Computed values

* MnNa2F6 (P-31m), FM spin arrangement: WC largest spin moment on one atom 2.677 μB
* ReCaF6 (R-3m): PBEsol+SOC largest spin moment on one atom 2.363 μB, largest orbital moment on one atom, in size 0.109 μB